DFT results

[ωB97X-D3(BJ)] silyl-transfer reaction CuI + Si₂H₆ → Cu(SiH₃) + SiH₃I in the gas phase: reaction entropy change ΔS at 298 K and a pressure of 1 bar = 6.4 J/(mol K), vibrational zero-point term in ΔrH = -0.1 kJ/mol